DFT results

With r²SCAN, we obtain for a Ga atom (bonded to 4 O; 2.96 Å from the defect) at interstitial H (charge -1; as H on metal; nearest metals Zn at 1.6 Å, Zn at 1.8 Å, Ga at 2.8 Å, Ga at 3.0 Å and In at 3.1 Å) in amorphous InGaZnO4 generated with a cooling rate of 3 K/ps (remark: not checked against measurements; a learned potential made the glass; usually not the lowest form at this charge; without the cell's charged background, about 0.2 eV higher per unit of positive charge; with the core hole its sign may differ) an initial-state Ga 1s binding-energy shift (relative to its element's mean in the defect-free film) of -0.01 eV and an initial-state Ga 1s binding-energy shift (relative to the same atom without the defect) of -0.21 eV.